With HSE06-D3(BJ)//r²SCAN+rVV10, we obtain for the etch step (*O)3HfF + HCl(g) → (*O)2HfClF···*OH (HCl adding across the Hf-O back bond; Hf in place of the reacting Si atom) on low-cristobalite SiO₂(101) carrying 4.9 single silanol (≡Si–OH) sites per nm² (in-plane cell area of 1.63 nm²) (remark: r2SCAN+rVV10 missed its lab check on barriers) an E(TS) − E(separated reactants) of -0.17 eV and an Ea (reverse) of 0.51 eV.
Calculations on the reaction Ta(NMe2)5 → Ta(NMe2)4* + NMe2* (Ta(NMe2)5 = pentakis(dimethylamido)tantalum) at a full inhibitor layer of acetylacetone (enol) (bound by Hacac → C5H7O2* + ½ H2; 2.5 per nm²), less one molecule per cell, on bare Ru(0001) (1.57 nm² cell) with r²SCAN+rVV10 (remark: not checked against measurements) yield an apparent barrier (transition state vs. separated reactants) of 1.64 eV, a surface reaction barrier starting from the adsorbed state of 2.81 eV and a transition-state energy difference between the inhibited and uninhibited surfaces (inhibited − uninhibited, each at its best site) of 3.96 eV.